With r²SCAN+rVV10, we obtain for I4/mcm CuAl2(211) on C2/c Y2GeO5(20-1) a shortest distance across of 1.80 Å and an interface dipole of 1.08 eV.
Calculations on fcc Au(111) on top of rhombohedral LaCuO₂(011̄2) with r²SCAN+rVV10 yield a shortest distance across of 2.35 Å and an interface dipole of 1.56 eV.
Calculations on tetragonal MoSi₂(110) on top of tetragonal Pr₂O₂Te(103), fit 2 with r²SCAN+rVV10 yield a shortest distance across of 1.75 Å and an interface dipole of 1.05 eV.
Calculations on hexagonal Be(101̄0) on top of cubic ZnS(110) with r²SCAN+rVV10 yield a shortest distance across of 2.09 Å and an interface dipole of -0.170 eV.
With r²SCAN+rVV10, we obtain for cubic Cu₃Au(100) on top of spinel MgIn₂S₄(100) a shortest distance across of 2.25 Å and an interface dipole of -0.566 eV.
With r²SCAN+rVV10, we obtain for rhombohedral Sb(0001) on top of cubic BP(111)B a shortest distance across of 2.69 Å and an interface dipole of -1.86 eV.
With r²SCAN+rVV10, we obtain for C40 NbGe₂(101̄0) on top of rhombohedral B(112̄0), fit 2 a shortest distance across of 2.06 Å and an interface dipole of -0.201 eV.
With r²SCAN+rVV10, we obtain for α-Al(111) on top of monoclinic BiSe₂(100) a shortest distance across of 2.41 Å and an interface dipole of -1.02 eV.
Calculations on cubic SrTl(100) on top of chalcopyrite-type CuPN₂(110), fit 3 with r²SCAN+rVV10 yield a shortest distance across of 2.40 Å and an interface dipole of -2.63 eV.
With r²SCAN+rVV10, we obtain for L12 HfIr₃(111) on top of rhombohedral KLaTe₂(011̄2), fit 2 a shortest distance across of 2.66 Å and an interface dipole of -0.258 eV.
Calculations on hexagonal AuSn(101̄1) on top of hexagonal CdS(101̄0) with r²SCAN+rVV10 yield a shortest distance across of 2.42 Å and an interface dipole of -0.617 eV.
With r²SCAN+rVV10, we obtain for tetragonal NbP(101) on top of cubic CdSe(110) a shortest distance across of 2.58 Å and an interface dipole of 0.0650 eV.
With r²SCAN+rVV10, we obtain for Fm-3m Cu(100) on Pm-3m PbTiO3(100) a shortest distance across of 2.05 Å and an interface dipole of 0.709 eV.
Calculations on rhombohedral Ni₃Se₂(101̄1) on top of tetragonal Ba₃In₂O₆(001), fit 2 with r²SCAN+rVV10 yield a shortest distance across of 1.93 Å and an interface dipole of 1.55 eV.
Calculations on FeB-type ZrGe(110) on top of cubic Si(100) with r²SCAN+rVV10 yield a shortest distance across of 2.37 Å and an interface dipole of -0.975 eV.
Calculations on cubic GaP(100) on top of cubic Cu₃NbS₄(100), fit 2 with r²SCAN+rVV10 yield a shortest distance across of 2.22 Å.